Calculated properties

[rev-vdW-DF2] InSnCrF6 in P3, 2D slab, 2 layers: magnetic moment = 0.33 μB/atom
[LAK] GeSiC in P-3m1: electronic DOS in a window of about ±0.4 eV centered on the Fermi energy = 0.056 states/eV per atom
[r²SCAN+SOC] ZrPd7As2 in Fmmm, Au substituting for Pd (12-fold site), 1 in 21 (remark: doubtful: it includes the strain energy of another functional's geometry): energy of substitution = 0.62 eV
[DFT-HSE06] BaH2TeO2F4 in Pmn21, Bi dopant on a Te site, 1 in 4: energy of substitution = 0.89 eV
[DFT-PBEsol] MgYSc4 in P4/mmm: lowest optical-branch frequency at the BZ center (negative for an imaginary mode) = 82.64 cm-1
[SevenNet-0 (machine-learned potential)] In5GaP6 in C2: bulk modulus B = 58 GPa
[OFR2] Ta2NbSi3C6 in P3m1, neutral Nb-on-Si antisite (site 1 of 3), 36-atom cell: electronic DOS in a window of about ±0.4 eV centered on the Fermi energy = 0.198 states/eV per atom
[r²SCAN+D3(BJ)] SrCa2Cu9(100) in C2/m, 8.4 Å film (remark: doubtful: the k-mesh, or the interpolation on it, may be too coarse): electronic DOS in a window of about ±0.2 eV centered on the Fermi energy = 0.378 states/eV per atom
[BEEF-vdW] V2Te3, Bi dopant on a Te site (site 1 of 3) in a sheet, 16.7% Bi (remark: doubtful): workfunction = 4.67 eV
[DFT-PBEsol] Pt3AgCu8 in Pmmm, Fe dopant on a Pt site (next to 12 Cu), 1 in 12: electronic DOS in a window of about ±0.4 eV centered on the Fermi energy = 0.479 states/eV per atom, spin polarisation in the vicinity of the Fermi level = -18.13 %, net μ_spin per cell = 3.519 Bohr magnetons, largest single-site spin moment (m_max) = 2.928 Bohr magnetons
[DFT-HSE06] Sc12TiIn3 in P4/mmm: electronic DOS in a window of about ±0.4 eV centered on the Fermi energy = 1.057 states/eV per atom
[DFT-HSE06] GeTe(110) in P4/m, 13.8 Å film: calculated band gap = 0.22 eV [observed: bulk GeTe (amorphous): optical gap 0.7 eV (298 K, Tauc gap)]